Simulation summary

[DFT-PBEsol] Al₂Ga₃P₃Sb₂ in Imm2: electron effective mass = 0.19 electron masses